With DFT-HSE06, we obtain for the MnRhP(001) surface (space group Pnma, #62) (3.5 Å film) (remark: doubtful) a workfunction of 4.0 eV.
With DFT-HSE06, we obtain for a (101̄0) surface slab of dirubidium oxide (about 14 Å thick, with K for the outermost Rb) an ionisation energy of 2.2 eV.
With DFT-r2SCAN, we obtain for the CaZrIr₂(110) surface (space group P4/mmm, #123) (11.4 Å film) a near-Fermi-level density of states (DOS, window half-width ≈ 0.2 eV) of 0.789 states/eV per atom.
Calculations on Rb₄IrO₄ (space group I4/m, #87) with DFT (LDA) (remark: not the ground state) yield a net spin moment of 0.3 Bohr magnetons per atom.
With r2SCAN+rVV10, we obtain for a Tl substitutional on Hg (Tl_Hg) in cinnabar-type mercury oxide (1 in 12) (remark: doubtful) a substitution energy of -0.2 eV.
With DFT-HSE06, we obtain for the cobalt arsenide sulfide(010) surface (space group Pmn2₁, #31) (13.6 Å film) (remark: doubtful: it includes the strain energy of another functional's geometry) a specific surface energy of 2.1 J/m2.
Calculations on a neutral vacancy on the Hf sublattice (V_Hf) in Hf₂GeAs₃ (space group P4̄m2, #115) (24-atom cell) with optB86b-vdW (remark: doubtful: the average over energy may be far from the value at the Fermi level itself, and can even change the other way) yield a near-Fermi-level density of states (DOS, window half-width ≈ 0.4 eV) of 0.382 states/eV per atom.
Calculations on a S substitutional on O (S_O) (site 2 of 3) in Sr₂ScNbO₆ (space group P2₁/c, #14) (1 in 24) with DFT-r2SCAN (remark: doubtful: the cell may not be fully relaxed) yield an a-axis length of 5.796 Å, a unit-cell edge length b of 5.791 Å, a c of 9.918 Å, an avg. dopant–NN distance (2 neighbors) of 2.359 Å and a per-atom volume change ΔV/V_0 of 2.981 %.
Calculations on a freestanding sheet of CoC₄N₂H₄Cl₂ (space group Cmmm, #65) (2 layers) with DFT-r2SCAN yield a net spin moment of 0.2 Bohr magnetons per atom.
With DFT-r2SCAN, we obtain for the NiAu₂Sn₄(001) surface (space group C2/m, #12) (11.5 Å film) a mean nearest-neighbour (NN) spacing of 2.604 Å, a slab thickness d between the centres of the outermost atoms of 10.82 Å and a shortest interatomic distance of 2.534 Å.
With DFT-PBEsol, we obtain for Pb₄SnS₃Se₂ (space group Imm2, #44) a computed occupied-unoccupied gap of 0.029 eV.
With DFT-r2SCAN, we obtain for Lu substituting for Y (next to 6 Zn) in YZnSn (space group P63/mmc) (1 in 12) a substitution energy of 0.4 eV.